Within rev-vdW-DF2, solid Pd(C8H11O2)2 (C8H11O2 has SMILES CC(=O)C1=C([O-])CCCC1) (molecular crystal, space group Pbca, 4 formula units per primitive cell) is found to have a mean distance between bonded palladium and oxygen atoms of 1.984 Å, a minimum intermolecular H–H distance of 2.00 Å, an intermolecular d_min(O···H) of 2.51 Å, an intermolecular d_min(C···H) of 2.95 Å and an intermolecular d_min(Pd···C) of 3.67 Å.